Computed values

amorphous In-Ga oxide (In:Ga = 3:1), In atom (with a share of the trapped electrons; neighbours O at 2.11, 2.12, 2.17 and 2.19 Å; nearest metal Ga at 2.91 Å; 2.16 Å from the defect) at an O vacancy (charge 0; the missing O was bonded to 2 In and 1 Ga; nearest metals Ga at 1.6 Å, In at 2.2 Å, In at 2.6 Å, Ga at 3.0 Å and In at 3.6 Å) by HSE06 ΔSCF on r2SCAN geometries (remark: not checked against measurements; a learned potential made the glass) -> core-level In 3d binding-energy shift (relative to its element's mean in the defect-free film) -0.42 eV
a-Al₂O₃ on a-In₃GaZn₂O₈, In atom (bonded to 6 O at 2.14 to 2.24 Å; 2.8 Å into the amorphous In3GaZn2O8 from the interface) in a stack by r2SCAN ΔSCF on HSE06 geometries (remark: atoms' shifts narrowly missed their lab check; one small model of the interface) -> core-level In 3d binding-energy shift (relative to the mean line inside the amorphous In3GaZn2O8) -0.17 eV
In-Ga-Zn oxide (amorphous, 1:1:2 metal atomic ratio), metal with a share of the trapped electrons at an O vacancy holding one H (charge -1; with two electrons trapped on metals) by HSE06 ΔSCF on r2SCAN geometries (remark: not checked against measurements; a learned potential made the glass; without the cell's charged background, about 0.2 eV higher per unit of positive charge; most sites may ionize in a larger cell; most sites include a lasting rearrangement of the glass; most sites are probably less stable than at charge +1) -> core-level In 3d binding-energy shift (relative to its element's mean in the defect-free film, mean over 14 sites where that is In) -0.39 eV, core-level In 3d binding-energy shift (relative to its element's mean in the defect-free film, lowest of 14 sites where that is In) -0.81 eV, core-level In 3d binding-energy shift (relative to its element's mean in the defect-free film, highest of 14 sites where that is In) 0.02 eV, core-level In 3d binding-energy shift (relative to its element's mean in the defect-free film, mean over the 3 sites where it's bonded to 3 O) -0.12 eV, core-level In 3d binding-energy shift (relative to its element's mean in the defect-free film, mean over the 9 sites where it's bonded to 4 O) -0.50 eV
In-Ga-Zn oxide (amorphous, 1:3:2 metal atomic ratio), In atom (with a share of the trapped electrons; neighbours O at 2.15, 2.22, 2.23 and 2.36 Å; nearest metal Zn at 2.52 Å; 2.73 Å from the defect) at an O vacancy holding one H (charge -1; as H on metal; the missing O was bonded to 1 In, 1 Ga and 2 Zn; nearest metals Ga at 1.5 Å, Zn at 1.9 Å, Zn at 2.6 Å, In at 2.7 Å and Ga at 3.6 Å) by HSE06 ΔSCF on r2SCAN geometries (remark: not checked against measurements; a learned potential made the glass; it may ionize in a larger cell; metals trap two of the electrons, and in HSE06 such forms are almost never as stable as charge +1; without the cell's charged background, about 0.2 eV higher per unit of positive charge) -> core-level In 3d binding-energy shift (relative to its element's mean in the defect-free film) -0.90 eV
amorphous InGaZnO4 (cooled at 3 K/ps), In atom (neighbours O at 2.03, 2.11, 2.17 and 2.23 Å; H at 2.02 Å; nearest metal In at 3.14 Å; 2.02 Å from the defect) at an O vacancy holding one H (charge +1; as H on metal; the missing O was bonded to 3 In; nearest metals In at 2.1 Å, In at 2.1 Å, In at 2.2 Å, Zn at 2.9 Å and Ga at 3.4 Å) by LAK ΔSCF on r2SCAN geometries (remark: not checked against measurements; a learned potential made the glass; without the cell's charged background, about 0.2 eV higher per unit of positive charge) -> core-level In 3d binding-energy shift (relative to its element's mean in the defect-free film) 0.71 eV
amorphous In-Zn oxide (In:Zn = 1:1), In atom (neighbours O at 2.00, 2.13, 2.25 and 2.32 Å; H at 1.80 and 2.36 Å; nearest metal Zn at 2.96 Å; 1.8 Å from the defect) at an O vacancy holding two H (charge 0; as two H on metals; the missing O was bonded to 4 In; nearest metals In at 2.1 Å, In at 2.2 Å, In at 2.2 Å, In at 2.3 Å and Zn at 3.5 Å) by HSE06 ΔSCF on r2SCAN geometries (remark: not checked against measurements; a learned potential made the glass) -> core-level In 3d binding-energy shift (relative to its element's mean in the defect-free film) 0.02 eV
amorphous indium gallium oxide with an atomic In:Ga ratio of 1:1, In atom (neighbours O at 2.14, 2.16, 2.22, 2.22 and 2.32 Å; H at 1.87 Å; nearest metal In at 3.17 Å; 1.87 Å from the defect) at interstitial H (charge -1; as H on metal; nearest metals In at 1.9 Å, In at 2.3 Å, In at 2.7 Å, In at 3.2 Å and Ga at 3.4 Å) by r2SCAN ΔSCF (remark: not checked against measurements; a learned potential made the glass; usually not the lowest form at this charge; without the cell's charged background, about 0.2 eV higher per unit of positive charge) -> core-level In 3d binding-energy shift (relative to its element's mean in the defect-free film) -0.03 eV
In-Ga-Zn oxide (amorphous, 3:1:2 metal atomic ratio), In atom (neighbours O at 2.14, 2.16, 2.17, 2.26 and 2.29 Å; H at 1.88 Å; nearest metal Zn at 3.18 Å; 1.88 Å from the defect) at an O vacancy holding two H (charge 0; as two H on metals; the missing O was bonded to 2 In and 1 Ga; nearest metals Ga at 1.8 Å, In at 2.1 Å, In at 2.4 Å, Ga at 3.4 Å and Zn at 3.5 Å) by LAK ΔSCF on r2SCAN geometries (remark: not checked against measurements; a learned potential made the glass) -> core-level In 3d binding-energy shift (relative to its element's mean in the defect-free film) -0.20 eV
In-Ga-Zn oxide (amorphous, 10:1:1 metal atomic ratio), In atom (neighbours O at 2.13, 2.16, 2.17, 2.17 and 2.64 Å; H at 1.80 Å; nearest metal In at 3.22 Å; 1.8 Å from the defect) at interstitial H (charge -1; as H on metal; nearest metals In at 1.8 Å, In at 1.8 Å, In at 3.2 Å, In at 3.3 Å and In at 3.5 Å) by r2SCAN ΔSCF (remark: not checked against measurements; a learned potential made the glass; usually not the lowest form at this charge; includes a lasting rearrangement of the glass; without the cell's charged background, about 0.2 eV higher per unit of positive charge) -> core-level In 3d binding-energy shift (relative to its element's mean in the defect-free film) 0.00 eV
a-HfO₂ on a-InGaZn₄O₇, In atom (bonded to 5 O at 2.06 to 2.28 Å; 1.6 Å into the amorphous InGaZn4O7 from the interface) in a stack by PBEsol ΔSCF on HSE06 geometries (remark: atoms' shifts narrowly missed their lab check; one small model of the interface) -> core-level In 3d binding-energy shift (relative to the mean line inside the amorphous InGaZn4O7) -0.20 eV, initial-state part of the In 3d shift (relative to the mean line inside the amorphous InGaZn4O7) -0.22 eV, final-state (screening) part of the In 3d shift (relative to the mean line inside the amorphous InGaZn4O7) 0.02 eV
In-Ga-Zn oxide (amorphous, 4:1:1 metal atomic ratio), In atom (neighbours O at 2.13, 2.13, 2.14 and 2.14 Å; H at 1.83 Å; nearest metal Zn at 3.16 Å; 1.83 Å from the defect) at interstitial H (charge -1; as H on metal; nearest metals In at 1.8 Å, Zn at 2.1 Å, In at 2.6 Å, Zn at 2.8 Å and In at 3.0 Å) by HSE06 ΔSCF on r2SCAN geometries (remark: not checked against measurements; a learned potential made the glass; usually not the lowest form at this charge; without the cell's charged background, about 0.2 eV higher per unit of positive charge) -> core-level In 3d binding-energy shift (relative to its element's mean in the defect-free film) -0.05 eV
simulation model 2 of a non-crystalline SiO₂ layer over non-crystalline InGaZnO₄, In atom (bonded to 5 O at 2.09 to 2.29 Å; 3.7 Å from the defect's centre; 0.4 Å into the amorphous InGaZnO4 from the interface) at an O vacancy with added H (charge +1; 2.8 Å into the amorphous SiO2 from the interface) in a stack by HSE06 ΔSCF (remark: atoms' shifts narrowly missed their lab check; one small model of the interface; atoms move off their sites) -> core-level In 3d binding-energy shift (relative to the mean line inside the amorphous InGaZnO4 without the defect) 1.03 eV